compound  space group  case  functional  remark  result
K3TaNb2O9  Cm  +1% biaxial strain in the (001) plane  PBEsol  -  ΔE vs. the undeformed cell 1.231 meV per atom; mean in-plane stress σ∥ (positive = tensile) 1.675 GPa
Sb2SSeTe  R3m  -2.25% biaxial strain in the (0001) plane, other dimensions held  PET-MAD-S 1.6+D3(BJ) (machine-learned potential)  -  ΔE vs. the undeformed cell 9.178 meV per atom; mean in-plane stress σ∥ (positive = tensile) -2.425 GPa
TiNbAlC  P-3m1  -1.2% uniaxial strain along [1-100]  PBE  -  ΔE vs. the undeformed cell 1.915 meV per atom; uniaxial stress (tension positive) -3.399 GPa
Ta2O5  Pmmn  +2.25% uniaxial strain along [010], other dimensions held  PET-OMAD-S (machine-learned potential)  doubtful  ΔE vs. the undeformed cell 7.789 meV per atom; uniaxial stress (tension positive) 7.870 GPa
AuCuAl4  I422  +2% uniaxial strain along [001]  MACE-MPA-0 (machine-learned potential)  -  ΔE vs. the undeformed cell 2.757 meV per atom; uniaxial stress (tension positive) 2.586 GPa
MoSe2  -  sheet, +2% biaxial strain in its plane  PBEsol  -  ΔE vs. the undeformed cell 10.33 meV per atom; average in-plane stress σ2D (+ tensile, − compressive) 2.684 N/m
Fe15Co  Pm-3m  +2% uniaxial strain along [001], other dimensions held  MEAM (force field)  -  ΔE vs. the undeformed cell 3.321 meV per atom; uniaxial stress (tension positive) 4.448 GPa
Ga4Te3S  P3m1  -3% biaxial strain in the (0001) plane, other dimensions held  PET-OMat-S+D3(BJ) (machine-learned potential)  -  ΔE vs. the undeformed cell 16.24 meV per atom; mean in-plane stress σ∥ (positive = tensile) -3.345 GPa
YSc2InN4  I-4m2  +1.5% biaxial strain in the (001) plane, other dimensions held  optB88-vdW  -  ΔE vs. the undeformed cell 7.127 meV per atom; mean in-plane stress σ∥ (positive = tensile) 5.701 GPa
InAlO3  R3c  +0.5% biaxial strain in the (10-10) plane  PBE  -  ΔE vs. the undeformed cell 0.385 meV per atom; mean in-plane stress σ∥ (positive = tensile) 1.484 GPa
rock-salt LaSb  Fm-3m  +2% biaxial strain in the (001) plane, other dimensions held  vdW-DF2  -  ΔE vs. the undeformed cell 10.67 meV per atom; mean in-plane stress σ∥ (positive = tensile) 2.060 GPa
ZrPtS4  C2/m  -0.75% biaxial strain in the (100) plane  PET-OMat-S+D3(BJ) (machine-learned potential)  -  ΔE vs. the undeformed cell 1.010 meV per atom; mean in-plane stress σ∥ (positive = tensile) -1.120 GPa
Tl2ClI  -  2D sheet, +1.5% biaxial strain in its plane  PBE  -  ΔE vs. the undeformed cell 1.806 meV per atom; average in-plane stress σ2D (+ tensile, − compressive) 0.342 N/m
zinc-blende AlSb  -  +1.5% uniaxial strain along [001]  SevenNet-0 (machine-learned potential)  -  ΔE vs. the undeformed cell 0.840 meV per atom; uniaxial stress (tension positive) 0.603 GPa
Ti2SiGeO8  Imm2  -3% biaxial strain in the (001) plane, other dimensions held  PBEsol  -  ΔE vs. the undeformed cell 29.42 meV per atom; mean in-plane stress σ∥ (positive = tensile) -18.00 GPa
SrHfO3  Cmcm  +1% uniaxial strain along [100]  PBE  -  ΔE vs. the undeformed cell 1.057 meV per atom; uniaxial stress (tension positive) 2.543 GPa
BaS  P6_3/mmc  +0.8% uniaxial strain along [1-100]  PBE+D3  -  ΔE vs. the undeformed cell 0.268 meV per atom; uniaxial stress (tension positive) 0.417 GPa
wurtzite InN  P63mc  +2% biaxial strain in the (0001) plane  PET-OMat-S+D3(BJ) (machine-learned potential)  -  ΔE vs. the undeformed cell 9.068 meV per atom; mean in-plane stress σ∥ (positive = tensile) 4.503 GPa
GeBi2Te4  -  2D sheet, +1% biaxial strain in its plane  r2SCAN  -  ΔE vs. the undeformed cell 1.545 meV per atom; average in-plane stress σ2D (+ tensile, − compressive) 1.039 N/m
CdHgSeTe  P3m1  -1.5% uniaxial strain along [0001]  PET-OMAD-S (machine-learned potential)  -  ΔE vs. the undeformed cell 1.262 meV per atom; uniaxial stress (tension positive) -0.833 GPa
AlNbO4  Imm2  +3% biaxial strain in the (001) plane  PET-MAD-S 1.6 (machine-learned potential)  -  ΔE vs. the undeformed cell 10.05 meV per atom; mean in-plane stress σ∥ (positive = tensile) 3.213 GPa
α-Li2O  -  +2% biaxial strain in the (111) plane  PBE+D3(BJ)  -  ΔE vs. the undeformed cell 3.738 meV per atom; mean in-plane stress σ∥ (positive = tensile) 3.749 GPa
Cd5HgZn2Se8  P3m1  +2% uniaxial strain along [0001]  SevenNet-l3i5+D3(BJ) (machine-learned potential)  -  ΔE vs. the undeformed cell 2.011 meV per atom; uniaxial stress (tension positive) 1.206 GPa
GeC  -  sheet, -0.8% uniaxial strain along a shortest lattice vector  PBEsol  -  ΔE vs. the undeformed cell 1.446 meV per atom; σ2D (uniaxial, tensile positive) -1.173 N/m